Computed values

According to RPBE//rev-vdW-DF2, adsorbed SiH2Cl2 on the silicon-terminated (10-12) surface of NbSi2 already bearing 3.9 N(CH3)2 per square nanometer (supercell area of 1.53 nm²) (remark: the same calculation in rev-vdW-DF2 missed its lab check on clean surfaces; an adsorbed state may be short-lived; it may split as it lands) has an adsorption energy E_ads (negative = bound) of 0.21 eV.
At the r2SCAN+rVV10//rev-vdW-DF2 level, CH3 adsorbed on Al/Co-terminated CoAl(110) precovered with 4.4 AlCl per nm² (0.91 nm² cell) (remark: the same calculation in rev-vdW-DF2 missed its lab check on clean surfaces; the slab's lower magnetic state isn't used) shows an adsorption energy E_ads (negative = bound) of -2.30 eV and a change in E_ads with respect to the pristine surface (positive = less strongly bound) of 0.01 eV.
According to r2SCAN+rVV10//rev-vdW-DF2, N2 adsorbed on Ir(111) precovered with 1.9 hfac per nm² (1.61 nm² cell, hfac: hexafluoroacetylacetonate) (remark: the same calculation in rev-vdW-DF2 missed its lab check on clean surfaces) has an adsorption energy E_ads (negative = bound) of -0.62 eV.
According to r2SCAN+rVV10//rev-vdW-DF2, CpH adsorbed on Al/Cu-terminated θ-CuAl2(101) (remark: the same calculation in rev-vdW-DF2 missed its lab check) has an adsorption energy E_ads (negative = bound) of -0.94 eV and a formation energy relative to CH4(g) and H2(g) of 5.83 eV.